DFT results

When interstitial oxygen in amorphous indium gallium zinc oxide (In:Ga:Zn = 2:1:2) (charge 0, as a peroxide ion, with O bonded to Zn at 2.10 Å, In at 2.20 Å, In at 2.23 Å, and O bonded to In at 2.30 Å, In at 2.41 Å, In at 2.44 Å) is calculated with r²SCAN (remark: a learned potential made the glass), the O–O bond length is 1.474 Å, the harmonic wavenumber of the highest localised defect vibration (host immobilised) is 841 cm^-1 and the avg. Bader charge per atom of that O is -0.71 e.